{"formula": "α-cristobalite SiO2(101) with 4.9 single silanols per nm²", "case": "reaction O-H* + MoO2Cl2 → O-MoO2Cl* + HCl at a full inhibitor layer of (dimethylamino)trimethylsilane (bound by SiMe3(NMe2) + H* → SiC3H9* + C2H7N; 2.5 per nm²), less one molecule per cell,, 1.63 nm² cell", "xc": "r2SCAN+rVV10", "remark": "not checked against measurements", "energy of the transition state with respect to the separated reactants [eV]": 0.07, "transition-state energy relative to the adsorbed state [eV]": 0.84, "E(adsorbed products) − E(separated reactants) [eV]": -0.26, "reaction energy to the fully separated products, referenced to the separated reactants [eV]": -0.09}